MgHf4In5 (P4/mmm), neutral O interstitial, 40-atom cell by PBEsol -> density of states within about 0.4 eV of the Fermi energy 0.552 states/eV per atom